compound; symmetry; case; measured; theory; remark; magnetic moment [μB/atom]
CuEuSBr; #129; -; -; HSE06; -; 1.7
NiPrSi; #109; -; -; r²SCAN; -; 0.8
CoOsZr₂; #166; ε_biax = +1.5% in the (110) plane; -; HSE06; not the ground state; 0.0
IrCo₅; #123; ε_biax = -1% in the (001) plane; -; OFR2; -; 1.4
sodium manganese(III) oxide; #13; uniaxial [001] strain of -0.75%; -; r²SCAN; -; 0.0
perovskite thallium manganese trifluoride; -; uniaxial [001] strain of +2%; -; mBJ; -; 0.0
MnCa₅Se₆; #12; -; -; r²SCAN; -; 0.4
Rh₁₃Cr₃; #38; -; -; r²SCAN; doubtful; 0.3
Ti₂KF₇; #65; -; -; r²SCAN+rVV10; -; 0.2
CoMnSb₃; #65; -; -; r²SCAN+rVV10; -; 0.8
Ti₂CoSe₄; #12; -; -; BEEF-vdW; -; 0.2
TmCsS₂; #194; -; -; HSE06; -; 0.5
Al₂Cr₃B₂; #65; ε_biax = +2% in the (001) plane; -; r²SCAN; not the ground state; 0.5
IrCo8; I4/mmm; at 4 GPa; -; r²SCAN; -; 1.8
Mo₃ZrS₅Te₃; #156; -; -; SCAN+rVV10; -; 0.1
Cu₃V; #221; with the lattice vectors of VIr₃; -; WC; -; 0.8
CrAlCa₂F₁₀; #2; 6 GPa; -; PBEsol; -; 0.2
MnNaCs₂H₆; #164; ε_biax = -1.5% in the (0001) plane; -; PBEsol; -; 0.2
MnNi5; Cmmm; -; -; PBEsol; -; 1.0
hexagonal Mn5Ge3; P63/mcm; -; saturation moment per atom = 1.56 μB (hexagonal Mn5Si3 (D8_8) type, earlier measurement); LDA; -; 1.4
O3-lithium nickelate; -; -; -; TPSS; -; 0.2
CuAg₂Co₂; #160; -; -; PBEsol; -; 0.6
AlCo₂W; #225; with the lattice vectors of TaCo₂Al; -; PBEsol; -; 0.5
1T-NiLi₂O₂; -; 120° magnetic spiral; -; PBEsol+U; -; 0.0